Simulation summary

Within DFT-r2SCAN, Mn3CrAl2B4 (space group Cm) (remark: doubtful) is found to have an enthalpy of mixing ΔH_mix from the Cmmm end members Mn2AlB2 and Cr2AlB2 of -5.881 meV/atom.